Calculated properties

Calculations on CoCr$_{3}$Te$_{8}$ [C2/m, #12] with r2SCAN+rVV10 yield a net magnetic moment μ of 0.00 μB per atom.
Calculations on interstitial S in SrGd2O4 [Pnma] with DFT-r2SCAN yield a change in total cell magnetisation on addition of one sulfur atom of 0.00 Bohr magnetons.
Calculations on SrAl$_{5}$(10$\bar{1}$0) surface [P6/mmm, #191] with r2SCAN+rVV10 yield a surface formation energy of 1.01 J/m2.
Calculations on ordered In$_{1.5}$Al$_{0.5}$O$_{3}$ [R$\bar{3}$, #148] with DFT-r2SCAN yield a particle elongation (Gibbs–Wulff construction) of 1, a flatness of the Wulff polyhedron of 1.02, an area-averaged γ of the equilibrium crystal shape (ECS) of 1.35 J/m2, a formation energy of a 5-nanometer particle of -2.059 eV/atom and a sphericity Ψ of the equilibrium particle shape of 0.91.
With DFT-r2SCAN, we obtain for Tm$_{4}$PtGe$_{3}$ [Pmm2, #25] (remark: 4f levels left out) a theoretical band gap of 0.00 eV.
With DFT-r2SCAN, we obtain for Fe$_{9}$Co$_{7}$(1 1 0) surface [Pm$\bar{3}$m, #221] an oxygen adsorption energy calculated with the r²SCAN functional of -1.08 eV.
Calculations on the (001) surface of Sr3Ni2Ga3 [C2/m] with DFT-r2SCAN yield an adsorption energy of the undissociated H$_{2}$O molecule with the r²SCAN meta-GGA of -0.99 eV.
With DFT-r2SCAN, we obtain for Nb$_{2}$O$_{3}$ [C2/c, #15] an enthalpy of formation of -2.55 eV/atom.
With band alignment in G0W0 (on r2SCAN's bands), we obtain for 4H-SnS$_{2}$(0001) surface an E$_{vac}$ − E$_{VBM}$ at the G0W0 level of 7.60 eV and an EA (G0W0, most stable surface) of 5.45 eV. Measurements on SnS2 (P-3m1) find an ionisation energy of 6.44 eV (single crystal, 300 K, slight surface contamination, possible band bending, XPS) and an electron affinity of 4.16 eV (single crystal, 300 K, slight surface contamination, possible band bending, XPS and IPES).
With DFT-r2SCAN, we obtain for HoCu11Si (holmium copper silicide) [C2/m] (remark: 4f levels left out) a theoretical band gap of 0.00 eV.
With DFT-r2SCAN, we obtain for A-site-ordered perovskite HoCu3Fe4O12 [Im-3] a mass per unit volume of 6.66 g/cc, an E$_{hull}$ (compound itself excluded from the hull) of 13 meV/atom and a D(E$_{F}$) of 0.18 per eV per atom.
With r2SCAN+rVV10, we obtain for Ba$_{4}$Pt [P2/m, #10] (remark: the magnetic order is undecided) a net magnetic moment μ of 0.08 μB per atom.
Calculations on natisite-type Li$_{2}$TiSiO$_{5}$ with G₀W₀@r2SCAN yield a theoretical QP gap at the G0W0 level of 6.45 eV.
With DFT-r2SCAN, we obtain for Y$_{2}$Ni$_{7}$ [R$\bar{3}$m, #166] a modulus of elasticity in shear of 64 GPa and an E-modulus of 169 GPa.
With DFT-HSE06, we obtain for Y$_{2}$P$_{4}$O$_{13}$ [C222$_{1}$, #20] a theoretical band gap of 7.66 eV.
With HSEsol, we obtain for Zn$_{16}$SnSi$_{16}$Sb$_{31}$ [C2, #5] a net magnetic moment μ of 0.00 μB per atom.
With DFT-r2SCAN, we obtain for interstitial Li in Mg3MoO6 [R3] a Li–host binding energy for a single guest atom of 1.04 eV, an insertion voltage for a single Li atom of 1.04 V, a V(host + one Li atom) − V(host) of 4.6 Å3 and a change in total cell magnetisation on addition of one lithium atom of 1 Bohr magnetons.
Calculations on Rb$_{2}$Te$_{2}$ [Pbam, #55] with DFT-HSE06 yield a theoretical minimum direct band gap of 1.74 eV and a theoretical energy gap including spin-orbit interaction of 1.59 eV.
With optB86b-vdW, we obtain for ZrNCl [R$\bar{3}$m, #166] an enthalpy of formation of -2.05 eV/atom.
With DFT-r2SCAN, we obtain for the (1 1 2) surface plane of Ag16BiAl15Se8S24 [P1] a surface formation energy of 0.48 J/m2.
With DFT-PBEsol, we obtain for YSc$_{2}$Mg$_{2}$(0 0 1) surface [Cmcm, #63] (remark: perhaps lowered by a distortion) a surface formation energy of 1.09 J/m2.
With RPBE, we obtain for the (11-21) surface of HfSn2 [P6222] (remark: on (11−21), O next to Hf, H to Hf and Sn) a final-state energy E$_{FS}$ for H$_{2}$O dissociation (adjacent fragments, RPBE) of -1.21 eV.
With r2SCAN+rVV10, we obtain for a neutral N monovacancy (V$_\text{N}$) in LaEuN$_{2}$ [R$\bar{3}$m, #166] a net moment change per monovacancy (ΔM$_{vac}$) of 3 Bohr magnetons.
Calculations on ThFe$_{2}$Si$_{2}$ [I4/mmm, #139] (no spin) with DFT-r2SCAN yield an enthalpy of formation of -0.51 eV/atom.